Computed values

At the DFT (LDA) level, Mn5Al3 in Im-3m shows a computed band gap of 0.00 eV.
According to GW (G0W0@PBE), monoclinic Mg₂ZnC₃N₆ in C2/m, no. 12 has a computed band gap of 5.05 eV.
According to DFT (r2SCAN), orthorhombic Cs₂Pb₂I₂Cl₃Br in Amm2, no. 38 has a computed band gap of 2.10 eV.
According to HISS, tetragonal Rb₅AuI₄ in I4/mmm, no. 139 (with the lattice vectors of Cs₅AuI₄) has a computed band gap of 3.48 eV.